DFT results

Sr8AuGa2 (space group Cm) was studied in DFT (r2SCAN), where its electronic density of states at the Fermi level N(E_F) equals 0.62 per eV per atom.

Tl2SrSiO4 (space group Pmn21) was studied in r2SCAN+rVV10, where its calculated minimum direct band gap with spin-orbit coupling equals 1.41 eV.

Within DFT (r2SCAN), Y4N3 (space group Pm-3m) is found to have an electric field gradient V_zz at N of -0.87 ×10²¹ V/m², an EFG asymmetry parameter η at the N site of 0.00, a magnitude of the N quadrupole coupling constant of 0.429 MHz and a maximum nitrogen nuclear quadrupole resonance (NQR) frequency of 0.322 MHz.

Within DFT (r2SCAN), Sr3Mg3In8 (space group Immm) is found to have a L* of 85, a redness (a*) of -1, a CIE 1976 b* coordinate of -2 and a CIELAB chroma C* of 2.